BP (space group F-43m) doped with 6.7×10²⁰ cm⁻³ Cd occupying 1.56% of the B sublattice, periodic array of neutral dopants, at the undoped r2SCAN lattice, no spin-orbit coupling by HSE06 on r2SCAN geometries (remark: not checked against measurements; its carriers are neither clearly free nor bound; the valence band edge is ill-defined) -> computed mean energy of the impurity band in the gap (above the valence band edge) 0.28 eV, computed bottom of the impurity band in the gap (above the valence band edge) 0.05 eV, computed top of the impurity band in the gap (above the valence band edge) 0.47 eV, filling of the impurity band in the gap 81 %, share on Cd of the impurity band in the gap 13 %, share on Cd's neighbors of the impurity band in the gap 29 %
Tl-doped AlN (P63mc, 2.78% of Al sites substituted, 1.3×10²¹ cm⁻³), periodic array of neutral dopants, at the undoped r2SCAN lattice, no spin-orbit coupling by LAK on r2SCAN geometries (remark: not checked against measurements) -> computed mean energy of the impurity band in the gap (above the valence band edge) 4.70 eV, computed bottom of the impurity band in the gap (above the valence band edge) 4.40 eV, computed top of the impurity band in the gap (above the valence band edge) 4.82 eV, filling of the impurity band in the gap 0.0 %, share on Tl of the impurity band in the gap 40 %, share on Tl's neighbors of the impurity band in the gap 44 %